DFT results

With PBEsol, we obtain for Pca2₁ ZrO₂ with 6.25% Gd on cation sites, compensated by vacancies on 1.56% of O sites ((111) film, -1% epitaxial strain, one Zr₃₀Gd₂O₆₃ SQS supercell) (remark: not checked against measurements; 4f levels left out) a theoretical bandgap energy (counting any defect levels) of 3.5 eV.
Calculations on orthorhombic Mo₂CoB₂ (space group Immm, #71) with TASK (remark: not checked against measurements) yield a Sharvin conductance per unit area through the (111) plane of 0.730 ×10¹⁵ S/m² and a ballistic conductance per area, mean over all planes of 0.711 ×10¹⁵ S/m².
With rev-vdW-DF2//r2SCAN+rVV10, we obtain for the reaction O-H* + Ru(EtCp)2 → O-Ru(EtCp)* + EtCpH (Ru(EtCp)2 = bis(ethylcyclopentadienyl)ruthenium) at a full inhibitor layer of butyltrihydroxysilane (bound by Si(nBu)(OH)3 → SiC4H11O3* + H*; 2.8 per nm²), less one molecule per cell, on amorphous SiO₂ with a methylated surface, used as a model of SiOCH, having 2.8 Si-CH₃ and 1.4 OH per square nanometer (1.45 nm² supercell) (remark: not checked against measurements; one patch of a glass that a learned potential made; the slab may have a lower form) an energy of the transition state with respect to the separated reactants of 2.08 eV, an activation barrier relative to the adsorbed state of 2.90 eV, a change in transition-state energy due to the inhibitor (inhibited − uninhibited, most favorable site on each) of 0.88 eV, a reaction energy with the products still adsorbed, referenced to the separated reactants of 1.21 eV and a ΔE_rxn (separated reactants → separated products) of 2.07 eV.
With ωB97M-V//ωB97X-D3(BJ), we obtain for gaseous Ir(acac) (name: (acetylacetonato)iridium) (remark: not checked against measurements; a ground state's spin is unsure) an adiabatic electron affinity (EA_a) of 0.72 eV.